Simulation summary

| Formula | Symmetry | System | Theory | Remark | Result |
|---|---|---|---|---|---|
| the gas-phase reaction SiF3(OH) → SiF2(OH) + F | - | - | r2SCAN-D4//PBE0-D3(BJ) | - | ΔH_diss(298 K) of the bond 664.6 kJ mol⁻¹ |
| (110) surface of molybdenum with a 2×1 superstructure of oxygen in threefold hollows at half-monolayer coverage | - | surface Mo atom (bonded to O and 10 Mo, and to S of the adsorbate; 1.1 Å below the adsorbate-free surface's top heavy atom) beside intact adsorbed HexSH, coverage 0.89 per nm² | RPBE ΔSCF on r2SCAN+rVV10 geometries | its lab check passed, but had no case like this; at best metastable, as a reacted form is lower | Mo 3d5/2 core-level binding energy relative to EF (calibrated against one experimental peak) 228.07 eV; Mo 3d5/2 relative binding energy (substrate line set to zero) 0.18 eV |
| reaction chain-C6* → 2 CCC* on Al/Ni-terminated NiAl(110) | - | chain-C6: a chain of bare carbon atoms | rev-vdW-DF2 | not checked against measurements | reaction energy for separately adsorbed reactants and products 0.64 eV |
| gaseous MgCl(OtBu) | - | name: (tert-butoxo)chloromagnesium | ωB97X-D3(BJ) | - | Hirshfeld charge on Mg 0.74 e; Hirshfeld charge on Cl -0.37 e; sum of Hirshfeld atomic charges over the tert-butoxido ligand -0.37 e |
| step with initial state cyclo[C(CHC)CHCHCHCH]* and final state CHCHC(CHC)CHCH* on Ni (111) | - | - | r2SCAN+rVV10//rev-vdW-DF2 | the same calculation in rev-vdW-DF2 missed its lab check | forward barrier Ea,fwd, referenced to the adsorbed reactant 1.05 eV |
| the gas-phase dissociative ionization e⁻ + CClBr → CCl + Br⁺ + 2 e⁻ | - | - | ωB97M-V//ωB97X-D3(BJ) | - | thermochemical threshold at 0 K 14.27 eV |
| ZnInGaO₄ | R3m, #160 | Fe(Ga) defect, ordered model, neutral, 5 unpaired electrons, 1e20 defects/cm³, averaged over directions | PBEsol (partly with r2SCAN force constants) + T-matrix and Boltzmann transport | the same calculation in r2SCAN missed its lab check; leaves out scattering by the defect's spin or reorientation; the real, disordered material conducts heat much less well | thermal conductivity (lattice part, 200 K) 40.3 W m⁻¹ K⁻¹; thermal conductivity (lattice part, 400 K) 16.1 W m⁻¹ K⁻¹; thermal conductivity (lattice part, 600 K) 9.94 W m⁻¹ K⁻¹ |
| gas-phase reaction AsH2(tBu) + NH3 → AsH(tBu)(NH2) + H2 | - | - | CCSD(T)//PBE0-D3(BJ) | not checked against measurements | enthalpy of reaction at 298 K 38.3 kJ mol⁻¹ |
| CH adsorbed on Si-terminated CoSi₂(111) precovered with 8.1 O per nm² | - | 1.12 nm² cell | rev-vdW-DF2 | this method missed its lab check on clean surfaces; the surface itself rearranges; the layer rearranges into a lower form than its reference; an adsorbed state may be short-lived; the layer has a lower arrangement that the search missed; the search may have missed a lower arrangement of the layer; may include a further rebuilding of the surface | formation energy relative to CH₄(g) and H₂(g) 1.33 eV; change in adsorbate binding energy from the clean surface (positive = weakened, negative = strengthened) -0.56 eV |
| Si-doped polar orthorhombic Hf₀.₅Zr₀.₅O₂ (Pca2₁) with Si on 6.25% of cation sites | - | (111) film at -2% biaxial strain, one quasi-random Hf15Zr15Si2O64 cell, single domain, axis 1 the long one and 3 along the polarization as counted from fluorite | r2SCAN+rVV10 | - | clamped-ion piezoelectric constant e33 0.54 C/m²; internal-strain part of the piezoelectric stress constant e33 -2.95 C/m²; elastic constant C33 without internal-strain relaxation 476 GPa |
| zinc-blende AlSb | - | Pᵢ defect, with the pure elements as reservoirs | r2SCAN+rVV10 with HSE06 band edges | a lower state may be missing; not checked against measurements | formation energy for EF in the middle of the band gap 2.39 eV; equilibrium charge state for a mid-gap Fermi level -1 e |
| CO2 adsorbed on Si-terminated MnP-type RhSi(011) (axes b < a < c) | - | - | optB88-vdW//rev-vdW-DF2 | the same calculation in rev-vdW-DF2 missed its lab check | adsorption energy E_ads (negative = bound) -0.77 eV; formation energy E_f with respect to gaseous H₂O, CH₄ and H₂ 1.10 eV |